First-principles data

crystal; symmetry; theory; result
Au3AgLa4; No. 6; DFT-r2SCAN; Fermi-level density of states 0.69 per eV per atom
Mn2CeGeN; No. 63; DFT-r2SCAN; average volume per atom 16 Å³/atom
Rh2InTe3; No. 164; DFT-r2SCAN; "ε′(633 nm) 0.71; imaginary part of the dielectric function at 633 nm 19"
thortveitite-type indium pyrosilicate; -; GW (G0W0@r2SCAN); "computed smallest direct band-gap energy E_g,dir 5.78 eV; QP weight at the VBM 0.79; Z_CBM 0.85; bandgap calculated with spin–orbit coupling (SOC) 5.71 eV; computed smallest direct gap including spin–orbit coupling (SOC) 5.78 eV"
SnAl2Rh5Y2; No. 127; DFT-r2SCAN; computed bandgap 0.0 eV
Sn2PtRhSr; No. 129; DFT-r2SCAN; "mean Bader atomic volume of strontium 18.9 Å³; mean Bader atomic volume of rhodium 22.8 Å³; mean Bader atomic volume of platinum 28.2 Å³; mean Bader atomic volume of tin 21.5 Å³"
EuHAsO4; No. 13; DFT-r2SCAN; "nearest-neighbour H–O distance 1.20 Å; nearest-neighbour As–O distance 1.67 Å; nearest-neighbour Eu–O distance 2.53 Å"
Ga5Al4; I4/mmm; DFT-r2SCAN; "average QTAIM charge of Ga -0.41 e; average QTAIM charge of Al 0.51 e"